Computed values

crystal, space group, case, functional, result
CoS2O6F2, "P-3, No. 147", "nanosheet, N = 2 layers", r2SCAN+rVV10, mean nearest-neighbour (NN) spacing 1.524 Å; thickness excluding van der Waals radii 12.90 Å
V2PtNi8, "C2/m, No. 12", "(100) face, t_film = 12.4 Å", DFT-PBEsol, mean nearest-neighbour (NN) spacing 2.411 Å; distance between the top and bottom atomic planes of the slab 11.54 Å; minimum distance between any two atoms 2.319 Å
Y6GaSn2, P-62m, "(10-10) surface, 21.3 Å film", DFT-r2SCAN, mean nearest-neighbour (NN) spacing 3.086 Å; distance between the top and bottom atomic planes of the slab 19.62 Å; minimum distance between any two atoms 2.980 Å
Hf2TaSi2, -, "(100) thin film, thickness ≈ 14 Å, indices referred to the ordered cell, Nb substituted for the outermost Hf", DFT-PBEsol, mean nearest-neighbour (NN) spacing 2.555 Å; thickness excluding van der Waals radii 12.09 Å; nearest-neighbour distance from a substitution site to the rest of the slab 2.572 Å
Ag2Te2S, "C2/m, No. 12", "(010) face, t_film = 4.2 Å", DFT-PBEsol, mean nearest-neighbour (NN) spacing 2.461 Å; distance between the top and bottom atomic planes of the slab 3.283 Å; minimum distance between any two atoms 2.367 Å
Al2BP2As, "I-4m2, No. 119", "(100) face, t_film = 3.6 Å", DFT-r2SCAN, mean nearest-neighbour (NN) spacing 2.105 Å; distance between the top and bottom atomic planes of the slab 5.893 Å; minimum distance between any two atoms 1.870 Å
Ti2TaNi, P4/mmm, "(110) surface, 4.2 Å film", DFT-r2SCAN, mean nearest-neighbour (NN) spacing 2.450 Å; distance between the top and bottom atomic planes of the slab 2.075 Å; minimum distance between any two atoms 2.379 Å
CuAsO4, I41md, "(100) surface, 9.5 Å film", DFT-r2SCAN, mean nearest-neighbour (NN) spacing 1.811 Å; distance between the top and bottom atomic planes of the slab 8.833 Å; minimum distance between any two atoms 1.734 Å
Ti2V2CN3, "R-3m, No. 166", "(11-20) face, t_film = 7.4 Å", DFT-r2SCAN, mean nearest-neighbour (NN) spacing 1.962 Å; distance between the top and bottom atomic planes of the slab 6.095 Å; minimum distance between any two atoms 1.844 Å
ZrRuNiIn, "F-43m, No. 216", "(110) face, t_film = 4.5 Å", DFT-r2SCAN, mean nearest-neighbour (NN) spacing 2.520 Å; distance between the top and bottom atomic planes of the slab 2.722 Å; minimum distance between any two atoms 2.434 Å
CaZn2Sb2, "P-3m1, No. 164", "(10-11) face, t_film = 10.2 Å", DFT-r2SCAN, mean nearest-neighbour (NN) spacing 2.739 Å; distance between the top and bottom atomic planes of the slab 7.591 Å; minimum distance between any two atoms 2.589 Å
LaYNi4Sn2, "P-6m2, No. 187", "(11-20) face, t_film = 6.5 Å", DFT-r2SCAN, mean nearest-neighbour (NN) spacing 2.611 Å; distance between the top and bottom atomic planes of the slab 4.472 Å; minimum distance between any two atoms 2.502 Å